Calculated properties

Q: What does PBEsol + Boltzmann transport with a constant mean free path give for γ-ZrNiH<sub>3</sub> (r2SCAN-optimized geometry with lattice parameters a < c < b) (remark: the same calculation in r2SCAN missed its lab check; a component's sign depends on the scattering that is assumed)?
A: The weak-field ordinary Hall coefficient at 295 K with the magnetic field along the a axis is -0.526 ×10⁻¹⁰ m³/C, the ordinary low-field Hall coefficient R<sub>H</sub> for B ∥ b at 295 K (negative for electrons) is 1.45 ×10⁻¹⁰ m³/C, the ordinary Hall coefficient R<sub>0</sub> in the low-field limit (T = 295 K, H ∥ c, negative for electrons) is 2.13 ×10⁻¹⁰ m³/C and the orientationally averaged weak-field ordinary Hall coefficient at 295 K is 1.02 ×10⁻¹⁰ m³/C.

Task: estimate the LAK + Boltzmann transport with a constant mean free path result for Heusler Cu<sub>2</sub>ZrIn (r2SCAN-relaxed structure) (remark: the same calculation in r2SCAN missed its lab check).
Answer: ordinary R<sub>H</sub> at 295 K (low-field limit, negative if electron-like) -2.19 ×10⁻¹⁰ m³/C

Task: estimate the r²SCAN+SOC + Boltzmann transport with a constant relaxation time result for ZrGeTe [P4/nmm] (r2SCAN-relaxed structure) (remark: the same calculation in r2SCAN missed its lab check on Hall coefficients for a constant mean free path; so anisotropic that a polycrystal's value can lie far from the mean).
Answer: weak-field ordinary Hall coefficient at 295 K with the magnetic field along the a axis -9.45 ×10⁻¹⁰ m³/C, ordinary Hall coefficient R<sub>0</sub> in the low-field limit (T = 295 K, H ∥ c, negative for electrons) 2.56 ×10⁻¹⁰ m³/C and orientationally averaged weak-field ordinary Hall coefficient at 295 K -5.45 ×10⁻¹⁰ m³/C

Task: estimate the r²SCAN + Boltzmann transport with a constant mean free path result for Lu<sub>2</sub>Au [Pnma] (r²SCAN geometry, b < a < c setting) (remark: this method missed its lab check; the mean Hall coefficient's sign depends on the scattering that is assumed; the bands' parts of the mean Hall coefficient nearly cancel, so unequal scattering could change even its sign).
Answer: weak-field ordinary Hall coefficient at 295 K with the magnetic field along the a axis 8.51 ×10⁻¹⁰ m³/C, ordinary low-field Hall coefficient R<sub>H</sub> for B ∥ b at 295 K (negative for electrons) -18.0 ×10⁻¹⁰ m³/C, ordinary Hall coefficient R<sub>0</sub> in the low-field limit (T = 295 K, H ∥ c, negative for electrons) 11.1 ×10⁻¹⁰ m³/C and orientationally averaged weak-field ordinary Hall coefficient at 295 K 0.543 ×10⁻¹⁰ m³/C

Q: What does PBEsol + Boltzmann transport with a constant mean free path give for Lu<sub>3</sub>Pt<sub>4</sub> [R-3] (r2SCAN-relaxed structure) (remark: the same calculation in r2SCAN missed its lab check; the mean Hall coefficient's sign depends on the scattering that is assumed)?
A: The weak-field ordinary Hall coefficient at 295 K with the magnetic field along the a axis is 3.00 ×10⁻¹⁰ m³/C, the ordinary Hall coefficient R<sub>0</sub> in the low-field limit (T = 295 K, H ∥ c, negative for electrons) is -0.529 ×10⁻¹⁰ m³/C and the orientationally averaged weak-field ordinary Hall coefficient at 295 K is 1.83 ×10⁻¹⁰ m³/C.

Q: What does r²SCAN + Boltzmann transport with a constant relaxation time give for L12 LiAu<sub>3</sub> (r2SCAN-relaxed structure) (remark: this method missed its lab check on Hall coefficients for a constant mean free path; the mean Hall coefficient's sign depends on the scattering that is assumed)?
A: The ordinary R<sub>H</sub> at 295 K (low-field limit, negative if electron-like) is 0.867 ×10⁻¹⁰ m³/C.

Task: estimate the PBEsol + Boltzmann transport with a constant mean free path result for HfGa [Pbcm] (r2SCAN-optimized geometry, lattice parameters a > b > c) (remark: the same calculation in r2SCAN missed its lab check; so anisotropic that a polycrystal's value can lie far from the mean).
Answer: weak-field ordinary Hall coefficient at 295 K with the magnetic field along the a axis -5.11 ×10⁻¹⁰ m³/C, ordinary low-field Hall coefficient R<sub>H</sub> for B ∥ b at 295 K (negative for electrons) -1.18 ×10⁻¹⁰ m³/C, ordinary Hall coefficient R<sub>0</sub> in the low-field limit (T = 295 K, H ∥ c, negative for electrons) -10.1 ×10⁻¹⁰ m³/C and orientationally averaged weak-field ordinary Hall coefficient at 295 K -5.45 ×10⁻¹⁰ m³/C

Task: estimate the HSE06 + Boltzmann transport with a constant relaxation time result for Pd<sub>5</sub>SnSi [P4/mmm] (r2SCAN-relaxed structure) (remark: the same calculation in r2SCAN missed its lab check on Hall coefficients for a constant mean free path).
Answer: weak-field ordinary Hall coefficient at 295 K with the magnetic field along the a axis 7.12 ×10⁻¹⁰ m³/C, ordinary Hall coefficient R<sub>0</sub> in the low-field limit (T = 295 K, H ∥ c, negative for electrons) 1.70 ×10⁻¹⁰ m³/C and orientationally averaged weak-field ordinary Hall coefficient at 295 K 5.31 ×10⁻¹⁰ m³/C

Q: What does PBEsol + Boltzmann transport with a constant relaxation time give for L12 ScIr3 [Pm-3m] (r2SCAN structure) (remark: the same calculation in r2SCAN missed its lab check on Hall coefficients for a constant mean free path)?
A: The ordinary R<sub>H</sub> at 295 K (low-field limit, negative if electron-like) is 1.28 ×10⁻¹⁰ m³/C.

Task: estimate the r²SCAN + Boltzmann transport with a constant mean free path result for Y<sub>11</sub>Ni<sub>4</sub>In<sub>9</sub> [Cmmm] (after r2SCAN structural relaxation, unit cell with c < a < b) (remark: this method missed its lab check; the mean Hall coefficient's sign depends on the scattering that is assumed; the bands' parts of the mean Hall coefficient nearly cancel, so unequal scattering could change even its sign; so anisotropic that a polycrystal's value can lie far from the mean).
Answer: weak-field ordinary Hall coefficient at 295 K with the magnetic field along the a axis -4.92 ×10⁻¹⁰ m³/C, ordinary low-field Hall coefficient R<sub>H</sub> for B ∥ b at 295 K (negative for electrons) -3.82 ×10⁻¹⁰ m³/C, ordinary Hall coefficient R<sub>0</sub> in the low-field limit (T = 295 K, H ∥ c, negative for electrons) 19.1 ×10⁻¹⁰ m³/C and orientationally averaged weak-field ordinary Hall coefficient at 295 K 3.45 ×10⁻¹⁰ m³/C

Q: What does HSE06 + Boltzmann transport with a constant relaxation time give for Sr2Nb5O9 [P4/mmm] (r2SCAN structure) (remark: the same calculation in r2SCAN missed its lab check on Hall coefficients for a constant mean free path; so anisotropic that a polycrystal's value can lie far from the mean)?
A: The weak-field ordinary Hall coefficient at 295 K with the magnetic field along the a axis is -7.30 ×10⁻¹⁰ m³/C, the ordinary Hall coefficient R<sub>0</sub> in the low-field limit (T = 295 K, H ∥ c, negative for electrons) is -2.71 ×10⁻¹⁰ m³/C and the orientationally averaged weak-field ordinary Hall coefficient at 295 K is -5.77 ×10⁻¹⁰ m³/C.

Task: estimate the r²SCAN + Boltzmann transport with a constant relaxation time result for La2H5 [I41/amd] (r2SCAN structure) (remark: this method missed its lab check on Hall coefficients for a constant mean free path; the mean Hall coefficient's sign depends on the scattering that is assumed).
Answer: weak-field ordinary Hall coefficient at 295 K with the magnetic field along the a axis -0.696 ×10⁻¹⁰ m³/C, ordinary Hall coefficient R<sub>0</sub> in the low-field limit (T = 295 K, H ∥ c, negative for electrons) 17.2 ×10⁻¹⁰ m³/C and orientationally averaged weak-field ordinary Hall coefficient at 295 K 5.28 ×10⁻¹⁰ m³/C

Q: What does r²SCAN + Boltzmann transport with a constant relaxation time give for ScCd7 [Cmcm] (r2SCAN structure, axes a < c < b) (remark: this method missed its lab check on Hall coefficients for a constant mean free path; the mean Hall coefficient's sign depends on the scattering that is assumed)?
A: The weak-field ordinary Hall coefficient at 295 K with the magnetic field along the a axis is -2.14 ×10⁻¹⁰ m³/C, the ordinary low-field Hall coefficient R<sub>H</sub> for B ∥ b at 295 K (negative for electrons) is -3.10 ×10⁻¹⁰ m³/C, the ordinary Hall coefficient R<sub>0</sub> in the low-field limit (T = 295 K, H ∥ c, negative for electrons) is -3.85 ×10⁻¹⁰ m³/C and the orientationally averaged weak-field ordinary Hall coefficient at 295 K is -3.03 ×10⁻¹⁰ m³/C.

Task: estimate the LAK + Boltzmann transport with a constant mean free path result for Ta2Te3 [C2/m] (r2SCAN structure, axes b < c < a) (remark: the same calculation in r2SCAN missed its lab check; without dispersion, so weakly bound layers or chains may lie too far apart; so anisotropic that a polycrystal's value can lie far from the mean).
Answer: orientationally averaged weak-field ordinary Hall coefficient at 295 K -12.8 ×10⁻¹⁰ m³/C

Task: estimate the r²SCAN + Boltzmann transport with a constant relaxation time result for LaRu<sub>2</sub>P<sub>2</sub> [I4/mmm] (r2SCAN-relaxed structure) (remark: this method missed its lab check on Hall coefficients for a constant mean free path).
Answer: weak-field ordinary Hall coefficient at 295 K with the magnetic field along the a axis 2.00 ×10⁻¹⁰ m³/C, ordinary Hall coefficient R<sub>0</sub> in the low-field limit (T = 295 K, H ∥ c, negative for electrons) -4.63 ×10⁻¹⁰ m³/C and orientationally averaged weak-field ordinary Hall coefficient at 295 K -0.210 ×10⁻¹⁰ m³/C

Task: estimate the r²SCAN+SOC + Boltzmann transport with a constant relaxation time result for Li<sub>2</sub>RhIn [F-43m] (r2SCAN-relaxed structure) (remark: the same calculation in r2SCAN missed its lab check on Hall coefficients for a constant mean free path; the mean Hall coefficient's sign depends on the scattering that is assumed).
Answer: ordinary R<sub>H</sub> at 295 K (low-field limit, negative if electron-like) 0.412 ×10⁻¹⁰ m³/C

Q: What does r²SCAN+SOC + Boltzmann transport with a constant relaxation time give for marcasite-type CuSe<sub>2</sub> (after r2SCAN structural relaxation, unit cell with c < a < b) (remark: the same calculation in r2SCAN missed its lab check on Hall coefficients for a constant mean free path)?
A: The weak-field ordinary Hall coefficient at 295 K with the magnetic field along the a axis is 1.43 ×10⁻¹⁰ m³/C, the ordinary low-field Hall coefficient R<sub>H</sub> for B ∥ b at 295 K (negative for electrons) is 2.54 ×10⁻¹⁰ m³/C, the ordinary Hall coefficient R<sub>0</sub> in the low-field limit (T = 295 K, H ∥ c, negative for electrons) is 3.46 ×10⁻¹⁰ m³/C and the orientationally averaged weak-field ordinary Hall coefficient at 295 K is 2.48 ×10⁻¹⁰ m³/C.

Task: estimate the HSE06 + Boltzmann transport with a constant mean free path result for hexagonal MoP (r2SCAN-relaxed structure) (remark: the same calculation in r2SCAN missed its lab check; the mean Hall coefficient's sign depends on the scattering that is assumed).
Answer: weak-field ordinary Hall coefficient at 295 K with the magnetic field along the a axis 1.72 ×10⁻¹⁰ m³/C, ordinary Hall coefficient R<sub>0</sub> in the low-field limit (T = 295 K, H ∥ c, negative for electrons) -2.42 ×10⁻¹⁰ m³/C and orientationally averaged weak-field ordinary Hall coefficient at 295 K 0.340 ×10⁻¹⁰ m³/C

Task: estimate the r²SCAN+SOC + Boltzmann transport with a constant relaxation time result for C15 LaPt<sub>2</sub> (r2SCAN-relaxed structure) (remark: the same calculation in r2SCAN missed its lab check on Hall coefficients for a constant mean free path).
Answer: ordinary R<sub>H</sub> at 295 K (low-field limit, negative if electron-like) 10.9 ×10⁻¹⁰ m³/C

Q: What does HSE06 + Boltzmann transport with a constant relaxation time give for MnP-type PdGe [Pnma] (r²SCAN geometry, b < a < c setting) (remark: the same calculation in r2SCAN missed its lab check on Hall coefficients for a constant mean free path; a component's sign depends on the scattering that is assumed)?
A: The weak-field ordinary Hall coefficient at 295 K with the magnetic field along the a axis is -0.490 ×10⁻¹⁰ m³/C, the ordinary low-field Hall coefficient R<sub>H</sub> for B ∥ b at 295 K (negative for electrons) is -2.65 ×10⁻¹⁰ m³/C, the ordinary Hall coefficient R<sub>0</sub> in the low-field limit (T = 295 K, H ∥ c, negative for electrons) is 0.336 ×10⁻¹⁰ m³/C and the orientationally averaged weak-field ordinary Hall coefficient at 295 K is -0.936 ×10⁻¹⁰ m³/C.

Task: estimate the HSE06 + Boltzmann transport with a constant relaxation time result for Ru<sub>2</sub>P [Pnma] (r²SCAN geometry, b < a < c setting) (remark: the same calculation in r2SCAN missed its lab check on Hall coefficients for a constant mean free path; a component's sign depends on the scattering that is assumed).
Answer: weak-field ordinary Hall coefficient at 295 K with the magnetic field along the a axis -3.97 ×10⁻¹⁰ m³/C, ordinary low-field Hall coefficient R<sub>H</sub> for B ∥ b at 295 K (negative for electrons) -0.515 ×10⁻¹⁰ m³/C, ordinary Hall coefficient R<sub>0</sub> in the low-field limit (T = 295 K, H ∥ c, negative for electrons) -8.39 ×10⁻¹⁰ m³/C and orientationally averaged weak-field ordinary Hall coefficient at 295 K -4.29 ×10⁻¹⁰ m³/C

Q: What does r²SCAN + Boltzmann transport with a constant mean free path give for Pt<sub>3</sub>Sb [I4/mmm] (r2SCAN-relaxed structure) (remark: this method missed its lab check; so anisotropic that a polycrystal's value can lie far from the mean)?
A: The weak-field ordinary Hall coefficient at 295 K with the magnetic field along the a axis is 17.9 ×10⁻¹⁰ m³/C, the ordinary Hall coefficient R<sub>0</sub> in the low-field limit (T = 295 K, H ∥ c, negative for electrons) is 9.32 ×10⁻¹⁰ m³/C and the orientationally averaged weak-field ordinary Hall coefficient at 295 K is 15.0 ×10⁻¹⁰ m³/C.

Task: estimate the PBEsol + Boltzmann transport with a constant mean free path result for LuNiGa [Pnma] (r²SCAN geometry, b < a < c setting) (remark: the same calculation in r2SCAN missed its lab check; so anisotropic that a polycrystal's value can lie far from the mean).
Answer: weak-field ordinary Hall coefficient at 295 K with the magnetic field along the a axis -1.93 ×10⁻¹⁰ m³/C, ordinary low-field Hall coefficient R<sub>H</sub> for B ∥ b at 295 K (negative for electrons) -1.63 ×10⁻¹⁰ m³/C, ordinary Hall coefficient R<sub>0</sub> in the low-field limit (T = 295 K, H ∥ c, negative for electrons) -0.601 ×10⁻¹⁰ m³/C and orientationally averaged weak-field ordinary Hall coefficient at 295 K -1.39 ×10⁻¹⁰ m³/C

Q: What does PBEsol + Boltzmann transport with a constant mean free path give for Nb [Im-3m] (r2SCAN-relaxed structure) (remark: the same calculation in r2SCAN missed its lab check)?
A: The ordinary R<sub>H</sub> at 295 K (low-field limit, negative if electron-like) is 0.955 ×10⁻¹⁰ m³/C.

Q: What does r²SCAN + Boltzmann transport with a constant relaxation time give for ScRhGe [P-62m] (r2SCAN-relaxed structure) (remark: this method missed its lab check on Hall coefficients for a constant mean free path; the mean Hall coefficient's sign depends on the scattering that is assumed; so anisotropic that a polycrystal's value can lie far from the mean)?
A: The weak-field ordinary Hall coefficient at 295 K with the magnetic field along the a axis is 4.32 ×10⁻¹⁰ m³/C, the ordinary Hall coefficient R<sub>0</sub> in the low-field limit (T = 295 K, H ∥ c, negative for electrons) is 0.294 ×10⁻¹⁰ m³/C and the orientationally averaged weak-field ordinary Hall coefficient at 295 K is 2.98 ×10⁻¹⁰ m³/C.

Task: estimate the PBEsol + Boltzmann transport with a constant relaxation time result for fcc Cs (r2SCAN-relaxed structure) (remark: the same calculation in r2SCAN missed its lab check on Hall coefficients for a constant mean free path).
Answer: ordinary R<sub>H</sub> at 295 K (low-field limit, negative if electron-like) -6.81 ×10⁻¹⁰ m³/C

Q: What does LAK + Boltzmann transport with a constant relaxation time give for Y<sub>4</sub>PtGa<sub>12</sub> [Im-3m] (r2SCAN-relaxed structure) (remark: the same calculation in r2SCAN missed its lab check on Hall coefficients for a constant mean free path)?
A: The ordinary R<sub>H</sub> at 295 K (low-field limit, negative if electron-like) is 4.59 ×10⁻¹⁰ m³/C.

Task: estimate the r²SCAN+SOC + Boltzmann transport with a constant mean free path result for FeB-type YNi (r²SCAN geometry, b < c < a setting) (remark: the same calculation in r2SCAN missed its lab check; a component's sign depends on the scattering that is assumed; so anisotropic that a polycrystal's value can lie far from the mean).
Answer: weak-field ordinary Hall coefficient at 295 K with the magnetic field along the a axis -0.454 ×10⁻¹⁰ m³/C, ordinary low-field Hall coefficient R<sub>H</sub> for B ∥ b at 295 K (negative for electrons) -0.844 ×10⁻¹⁰ m³/C, ordinary Hall coefficient R<sub>0</sub> in the low-field limit (T = 295 K, H ∥ c, negative for electrons) 1.56 ×10⁻¹⁰ m³/C and orientationally averaged weak-field ordinary Hall coefficient at 295 K 0.087 ×10⁻¹⁰ m³/C

Task: estimate the PBEsol + Boltzmann transport with electron-phonon scattering result for B2 ScCd [Pm-3m] (remark: the same calculation in r2SCAN missed its lab check on Hall coefficients for a constant mean free path; may not be converged).
Answer: ordinary R<sub>H</sub> at 295 K (low-field limit, negative if electron-like) 0.046 ×10⁻¹⁰ m³/C

Task: estimate the PBEsol + Boltzmann transport with a constant relaxation time result for Lu3Cu3Ga8 [Immm] (r2SCAN structure, axes a < b < c) (remark: the same calculation in r2SCAN missed its lab check on Hall coefficients for a constant mean free path; the mean Hall coefficient's sign depends on the scattering that is assumed).
Answer: weak-field ordinary Hall coefficient at 295 K with the magnetic field along the a axis -0.664 ×10⁻¹⁰ m³/C, ordinary low-field Hall coefficient R<sub>H</sub> for B ∥ b at 295 K (negative for electrons) -3.53 ×10⁻¹⁰ m³/C, ordinary Hall coefficient R<sub>0</sub> in the low-field limit (T = 295 K, H ∥ c, negative for electrons) 7.76 ×10⁻¹⁰ m³/C and orientationally averaged weak-field ordinary Hall coefficient at 295 K 1.19 ×10⁻¹⁰ m³/C

Task: estimate the PBEsol + Boltzmann transport with electron-phonon scattering result for beta1-NiZn [P4/mmm] (remark: the same calculation in r2SCAN missed its lab check on Hall coefficients for a constant mean free path; so anisotropic that a polycrystal's value can lie far from the mean).
Answer: weak-field ordinary Hall coefficient at 295 K with the magnetic field along the a axis -0.319 ×10⁻¹⁰ m³/C, ordinary Hall coefficient R<sub>0</sub> in the low-field limit (T = 295 K, H ∥ c, negative for electrons) 1.14 ×10⁻¹⁰ m³/C, orientationally averaged weak-field ordinary Hall coefficient at 295 K 0.169 ×10⁻¹⁰ m³/C and phonon-limited Hall mobility at 295 K from direction-averaged transport coefficients 4.7 cm²/(V s)

Q: What does LAK + Boltzmann transport with a constant relaxation time give for kingstonite (Rh3S4) [C2/m] (r2SCAN structure, axes c < a < b) (remark: the same calculation in r2SCAN missed its lab check on Hall coefficients for a constant mean free path; the mean Hall coefficient's sign depends on the scattering that is assumed)?
A: The orientationally averaged weak-field ordinary Hall coefficient at 295 K is -3.23 ×10⁻¹⁰ m³/C.